Calculations on Fe2MnPd (Fm-3m) (at 10 GPa) with PBEsol+DMFT yield a theoretical bandgap energy of 0.0 eV.
Calculations on In4Al2P3Sb2As (R3, No. 146) with GW (G0W0@r²SCAN) yield a theoretical bandgap energy of 0.5 eV.